r2SCAN+rVV10 run on TaPtS5 (Cmcm, no. 63) finished: interband ε_2 averaged over 800–2500 nm = 15
r²SCAN run on Pd12AgAl3 (P4/mmm) finished: interband ε_2 averaged over 800–2500 nm = 51
r²SCAN run on Ba2PdPt3 (R-3m, no. 166) finished: interband ε_2 averaged over 800–2500 nm = 22
r²SCAN run on YCu4Au8 (I4/mmm, no. 139) finished: interband ε_2 averaged over 800–2500 nm = 58
r²SCAN run on ScRhIrZn (Pmmm) finished: interband ε_2 averaged over 800–2500 nm = 22
r²SCAN run on V3Co3Pt2 (Pmmm, no. 47) finished: interband ε_2 averaged over 800–2500 nm = 50
r²SCAN run on Ba3Cu2P4 (C2/m) finished: interband ε_2 averaged over 800–2500 nm = 12
r²SCAN run on TiNi6Pd (P4/mmm, no. 123) finished: interband ε_2 averaged over 800–2500 nm = 53
r²SCAN run on Zr2NbSi2 (P4/mbm) finished: interband ε_2 averaged over 800–2500 nm = 33
r²SCAN run on MnNi2Pd (P4/mmm, no. 123) finished: interband ε_2 averaged over 800–2500 nm = 27
r²SCAN run on TiCrCo (Imma, no. 74) finished: interband ε_2 averaged over 800–2500 nm = 45
r²SCAN run on ordered Hf0.5Zr0.5Cu3 (Pmm2, no. 25) finished: interband ε_2 averaged over 800–2500 nm = 30
r²SCAN run on TiCo2Ga5 (I4/mmm, no. 139) finished: interband ε_2 averaged over 800–2500 nm = 30
r²SCAN run on V5Ru4Rh (P4/mmm) finished: interband ε_2 averaged over 800–2500 nm = 38
r²SCAN run on YPd6Sn4 (P-6m2, no. 187) finished: interband ε_2 averaged over 800–2500 nm = 39
r²SCAN run on SmCdGa (P-62m, no. 189) finished: interband ε_2 averaged over 800–2500 nm = 34
r²SCAN run on TiRh5Ga4 (P4/mmm) finished: interband ε_2 averaged over 800–2500 nm = 33
r2SCAN+rVV10 run on SrAg5Te4 (Immm, no. 71) finished: interband ε_2 averaged over 800–2500 nm = 6.2
r²SCAN run on Sc6Ru5Au (Immm) finished: interband ε_2 averaged over 800–2500 nm = 22
r²SCAN run on BaSrGaSi (Amm2) finished: interband ε_2 averaged over 800–2500 nm = 11
r²SCAN run on ordered W0.8Mo0.2Cr (P4/mmm, no. 123) finished: interband ε_2 averaged over 800–2500 nm = 49
r²SCAN run on HfTi6Mn2 (C2/m) finished: interband ε_2 averaged over 800–2500 nm = 36
r²SCAN run on Zr2Au2Ga3 (Cmcm, no. 63) finished: interband ε_2 averaged over 800–2500 nm = 38
r2SCAN+rVV10 run on La4GeAs2S (P2/m, no. 10) finished: interband ε_2 averaged over 800–2500 nm = 14
r²SCAN run on Sc4Ni3Ga (R-3m, no. 166) finished: interband ε_2 averaged over 800–2500 nm = 23
r²SCAN run on SrRhZn (P4/nmm) finished: interband ε_2 averaged over 800–2500 nm = 17
r²SCAN run on ZrTa2P (Cmcm) finished: interband ε_2 averaged over 800–2500 nm = 32
r²SCAN run on Hf3TaAl2C2 (P3m1) finished: interband ε_2 averaged over 800–2500 nm = 26
r²SCAN run on HfNiAs (Pnma) finished: interband ε_2 averaged over 800–2500 nm = 27
r²SCAN run on Ca5Pt2Ag (I4/mcm, no. 140) finished: interband ε_2 averaged over 800–2500 nm = 31
r²SCAN run on Sc4Ru2PdCu (R-3m, no. 166) finished: interband ε_2 averaged over 800–2500 nm = 41
r²SCAN run on Au5Sb3 (P4/mmm, no. 123) finished: interband ε_2 averaged over 800–2500 nm = 74